Calculated properties

1. 3C-silicon carbide, I at the C position, charge state +3: GGA-PBEsol (remark: from a small supercell, whose images affect the defect strongly) d_I–Si (4 nearest Si) 2.40 Å, longitudinal force constant ΦL(I–Si) for the 4 Si atoms nearest to I 10.6 eV/Å²
2. Ti (titanium) (space group #194), O hopping between interstitial positions, along the fastest axis, almost isotropic, O2 pressure of 1 bar, dilute-solution approximation, compound formation neglected: RPBE + harmonic transition-state theory on rescaled r2SCAN geometries and vibrations (remark: the same calculation in r2SCAN missed its lab check on diffusivities; beyond the dilute limit, so only a formal value) log₁₀ of the permeability Φ (atoms m⁻¹ s⁻¹) at 100 °C 60.4, log₁₀ of the permeability Φ (atoms m⁻¹ s⁻¹) at 400 °C 41.5, log₁₀ of the permeability Φ (atoms m⁻¹ s⁻¹) at 800 °C 32.8
3. substitutional N on the O site plus added F near the a-SiO2/a-InGaZnO4 heterointerface (interface model 2), 3.5 angstroms inside the InGaZnO4 (amorphous) from interface 1: TASK (remark: one site in one model; a metastable level in HSE06; includes a wider rearrangement of the stack; an unsure charge correction; the same calculation in HSE06 missed its lab check) Et − Ev (+2/+1), a-InGaZnO4 1.09 eV
4. melt-quenched amorphous InGaZnO4 (quench rate 270 K/ps), O atom (bonded to 2 Ga and 1 Zn; 2.63 Å from the defect) at an O vacancy holding one H (charge +1; as H on metal; the missing O was bonded to 1 In and 3 Zn; nearest metals Zn at 1.9 Å, Zn at 2.3 Å, In at 2.6 Å, Zn at 2.9 Å and Ga at 3.2 Å): r²SCAN (remark: not checked against measurements; a learned potential made the glass; includes a lasting rearrangement of the glass; without the cell's charged background, about 0.2 eV higher per unit of positive charge; with the core hole its sign may differ) initial-state O 1s core-level binding energy shift relative to the O average in the defect-free film -0.13 eV, O 1s binding energy shift without final-state effects, relative to the same atom in the absence of the defect -0.16 eV